{"formula": "PtSbSe", "sg": "No. 19", "xc": "r2SCAN with spin-orbit coupling", "r2SCAN average energy separation of spin-split bands at the Fermi level [meV]": 24}
{"formula": "BaAgBi3", "sg": "No. 107", "xc": "r2SCAN with spin-orbit coupling", "r2SCAN average energy separation of spin-split bands at the Fermi level [meV]": 180}